Compound  Symmetry  Case  Functional  Remark  Result
HF attack on the phosphosilicate glass (PSG) model cluster PO(OH)2-OSi(OH)3 in water with rupture of the P–O bond  -  3 additional explicit H₂O, etchant at 1 mol L⁻¹, associative reaction path  ωB97M-V/SMD//B3LYP-D4  this method missed its lab check  ΔE_elec of the reactant complex vs. separated reactants -64.2 kJ/mol; ΔE_el(separated reactants → TS1, P–F formation + H transfer) 5.6 kJ/mol; ΔE_el(separated reactants → intermediate adduct) -13.0 kJ/mol; electronic energy of TS2 (P–O bond cleavage and 2 H transfers) relative to separated reactants 35.8 kJ/mol; relative electronic energy of the product complex (separated reactants set to zero) -67.6 kJ/mol
gas-phase unimolecular decomposition of the WCl3Br2 cation to WCl3Br + Br⁺  -  -  ωB97M-V//ωB97X-D3(BJ)  not checked against measurements; far from the other functionals  ΔE of dissociation at 0 K 4.93 eV
the reaction C2H5* → CH3* + CH2* on N-terminated ε-TaN(10-11)  -  -  harmonic transition-state theory on rev-vdW-DF2  this method missed its lab check on barriers  log10(k_f/s⁻¹) at 200 °C 1.0; log10(k_f/s⁻¹) at 300 °C 3.2; log10(k_f/s⁻¹) at 400 °C 4.8; log10(k_rev/s⁻¹) at 300 °C, per site at unit coverages -2.4
gas-phase ligand exchange Rh(MeCp)(chd) + AlH3 → RhH(chd) + AlH2(MeCp)  -  chd: 1,3-cyclohexadiene  ωB97M-V//ωB97X-D3(BJ)  not checked against measurements  ΔH_rxn at 298 K 148.1 kJ/mol; Gibbs free energy of the products relative to the reactants at 100 °C and 1 bar 127.0 kJ/mol; Gibbs free energy of the products relative to the reactants at 200 °C and 1 bar 121.1 kJ/mol; Gibbs free energy of the products relative to the reactants at 300 °C and 1 bar 115.1 kJ/mol; Gibbs free energy of the products relative to the reactants at 400 °C and 1 bar 109.2 kJ/mol
amorphous InGaZnO4 of low density (5.24 g/cm³)  -  O atom (neighbours Zn at 1.91 Å (which has 3 O), Ga at 1.91 Å (3 O), Zn at 1.92 Å (4 O), Zn at 2.11 Å (4 O); 2.74 Å from the defect) at an O vacancy (charge 0; the missing O was bonded to 1 In, 1 Ga and 1 Zn; nearest metals In at 1.4 Å, Ga at 1.4 Å, Zn at 2.6 Å, Zn at 3.4 Å and Zn at 3.5 Å)  r2SCAN  such values missed their lab check; a learned potential made the glass  C_Q(¹⁷O) -2.01 MHz; asymmetry parameter of the nuclear quadrupole interaction 0.72
product complex of the gas-phase ligand exchange HfCl4 + Al(N(CH3)2)3 → Hf(N(CH3)2)Cl3 + Al(N(CH3)2)2Cl  -  spin singlet  r2SCAN-D4//ωB97X-D3(BJ)  not checked against measurements  H_rel (298 K, separated reactants as zero) -183.9 kJ/mol
Ni2TaAl  Fm-3m  (110) top surface, current in that plane and perpendicular to [1-10], single crystal with fully diffuse surfaces  RPBE + a Boltzmann size-effect model  not checked against measurements; its bulk resistivity comes from a calculation that missed its lab check; the lattice has imaginary phonons at 295 K in one or more functionals  square-wire resistivity at 295 K and 5 nm linewidth 78.5 μΩ·cm; square-wire resistivity at 295 K and 10 nm linewidth 70.1 μΩ·cm; square-wire resistivity at 295 K and 20 nm linewidth 66.0 μΩ·cm
O vacancy near the interface of a HfO2 and SiO2 bilayer on Si(110), HfO2 outermost  -  0.9 Å into the amorphous HfO2 from interface 2, the first interface of SiO2 with HfO2, at a site bonded to 3 Hf, Fermi level at the VBM of Si, against O2 molecules  r2SCAN  one site in one model; a lower structure may be missing; not checked against measurements  defect formation energy in charge state +2 5.71 eV